Computed values

GaAl<sub>2</sub>P<sub>3</sub> (Imm2) / DFT-PBEsol / S-wave velocity of the polycrystalline material 4.038 km s⁻¹ / elastic-constant Debye temperature T<sub>D</sub> 489.7 K
Pt3TeSOSe3 (Cm) / rVV10 / S-wave velocity of the polycrystalline material 1.778 km s⁻¹ / elastic-constant Debye temperature T<sub>D</sub> 213.4 K